Q: What does binary-encounter-Bethe (BEB) theory on Hartree-Fock orbitals with an ωB97M-V threshold give for gaseous Mo(C2H4)(CO)5 (name: pentacarbonyl(ethylene)molybdenum) (remark: not checked against measurements; Hartree-Fock's electronic state may differ from DFT's)?
A: The Maxwell-averaged electron ionisation rate coefficient ⟨σv⟩ at T<sub>e</sub> = 2 eV is 9.3e-16 m³/s, the Maxwell-averaged electron ionisation rate coefficient ⟨σv⟩ at T<sub>e</sub> = 3 eV is 5.4e-15 m³/s, the Maxwell-averaged electron ionisation rate coefficient ⟨σv⟩ at T<sub>e</sub> = 5 eV is 2.9e-14 m³/s and the Maxwell-averaged electron ionisation rate coefficient ⟨σv⟩ at T<sub>e</sub> = 10 eV is 1.4e-13 m³/s.

Task: estimate the binary-encounter-Bethe (BEB) theory on Hartree-Fock orbitals with an ωB97M-V threshold result for gaseous Rh(EtCp)2 (name: bis(ethylcyclopentadienyl)rhodium) (remark: not checked against measurements; Hartree-Fock's electronic state may differ from DFT's).
Answer: Maxwell-averaged electron ionisation rate coefficient ⟨σv⟩ at T<sub>e</sub> = 2 eV 2.8e-15 m³/s, Maxwell-averaged electron ionisation rate coefficient ⟨σv⟩ at T<sub>e</sub> = 3 eV 1.3e-14 m³/s, Maxwell-averaged electron ionisation rate coefficient ⟨σv⟩ at T<sub>e</sub> = 5 eV 6.1e-14 m³/s and Maxwell-averaged electron ionisation rate coefficient ⟨σv⟩ at T<sub>e</sub> = 10 eV 2.7e-13 m³/s

Task: estimate the binary-encounter-Bethe (BEB) theory on Hartree-Fock orbitals with an ωB97M-V threshold result for gaseous BMe3(OH2) (name: aquatrimethylboron) (remark: not checked against measurements).
Answer: Maxwell-averaged electron ionisation rate coefficient ⟨σv⟩ at T<sub>e</sub> = 2 eV 2.8e-16 m³/s, Maxwell-averaged electron ionisation rate coefficient ⟨σv⟩ at T<sub>e</sub> = 3 eV 2.4e-15 m³/s, Maxwell-averaged electron ionisation rate coefficient ⟨σv⟩ at T<sub>e</sub> = 5 eV 1.7e-14 m³/s and Maxwell-averaged electron ionisation rate coefficient ⟨σv⟩ at T<sub>e</sub> = 10 eV 9.1e-14 m³/s

Q: What does binary-encounter-Bethe (BEB) theory on Hartree-Fock orbitals with an ωB97M-V threshold give for gaseous SiOCl (name: chlorooxosilicon) (remark: not checked against measurements)?
A: The Maxwell-averaged electron ionisation rate coefficient ⟨σv⟩ at T<sub>e</sub> = 2 eV is 1e-16 m³/s, the Maxwell-averaged electron ionisation rate coefficient ⟨σv⟩ at T<sub>e</sub> = 3 eV is 1e-15 m³/s, the Maxwell-averaged electron ionisation rate coefficient ⟨σv⟩ at T<sub>e</sub> = 5 eV is 7.8e-15 m³/s and the Maxwell-averaged electron ionisation rate coefficient ⟨σv⟩ at T<sub>e</sub> = 10 eV is 4.5e-14 m³/s.

Task: estimate the binary-encounter-Bethe (BEB) theory on Hartree-Fock orbitals with an ωB97M-V threshold result for gaseous Hf(NH2)3 (name: triamidohafnium) (remark: not checked against measurements; Hartree-Fock's electronic state may differ from DFT's).
Answer: Maxwell-averaged electron ionisation rate coefficient ⟨σv⟩ at T<sub>e</sub> = 2 eV 1.5e-15 m³/s, Maxwell-averaged electron ionisation rate coefficient ⟨σv⟩ at T<sub>e</sub> = 3 eV 6.6e-15 m³/s, Maxwell-averaged electron ionisation rate coefficient ⟨σv⟩ at T<sub>e</sub> = 5 eV 2.7e-14 m³/s and Maxwell-averaged electron ionisation rate coefficient ⟨σv⟩ at T<sub>e</sub> = 10 eV 1.1e-13 m³/s

Task: estimate the binary-encounter-Bethe (BEB) theory on Hartree-Fock orbitals with an ωB97M-V threshold result for gaseous SiF2(NH3) (name: amminedifluorosilicon) (remark: not checked against measurements).
Answer: Maxwell-averaged electron ionisation rate coefficient ⟨σv⟩ at T<sub>e</sub> = 2 eV 3e-16 m³/s, Maxwell-averaged electron ionisation rate coefficient ⟨σv⟩ at T<sub>e</sub> = 3 eV 1.8e-15 m³/s, Maxwell-averaged electron ionisation rate coefficient ⟨σv⟩ at T<sub>e</sub> = 5 eV 9.8e-15 m³/s and Maxwell-averaged electron ionisation rate coefficient ⟨σv⟩ at T<sub>e</sub> = 10 eV 4.8e-14 m³/s

Q: What does binary-encounter-Bethe (BEB) theory on Hartree-Fock orbitals with an ωB97M-V threshold give for gaseous Nb(O)H3 (name: trihydridooxoniobium) (remark: not checked against measurements; Hartree-Fock's electronic state may differ from DFT's)?
A: The Maxwell-averaged electron ionisation rate coefficient ⟨σv⟩ at T<sub>e</sub> = 2 eV is 1.2e-16 m³/s, the Maxwell-averaged electron ionisation rate coefficient ⟨σv⟩ at T<sub>e</sub> = 3 eV is 1.2e-15 m³/s, the Maxwell-averaged electron ionisation rate coefficient ⟨σv⟩ at T<sub>e</sub> = 5 eV is 9e-15 m³/s and the Maxwell-averaged electron ionisation rate coefficient ⟨σv⟩ at T<sub>e</sub> = 10 eV is 4.9e-14 m³/s.

Q: What does binary-encounter-Bethe (BEB) theory on Hartree-Fock orbitals with an ωB97M-V threshold give for gaseous W(CO)3(NH3) (name: amminetricarbonyltungsten) (remark: not checked against measurements; Hartree-Fock's electronic state may differ from DFT's)?
A: The Maxwell-averaged electron ionisation rate coefficient ⟨σv⟩ at T<sub>e</sub> = 2 eV is 1.8e-15 m³/s, the Maxwell-averaged electron ionisation rate coefficient ⟨σv⟩ at T<sub>e</sub> = 3 eV is 8.6e-15 m³/s, the Maxwell-averaged electron ionisation rate coefficient ⟨σv⟩ at T<sub>e</sub> = 5 eV is 3.6e-14 m³/s and the Maxwell-averaged electron ionisation rate coefficient ⟨σv⟩ at T<sub>e</sub> = 10 eV is 1.4e-13 m³/s.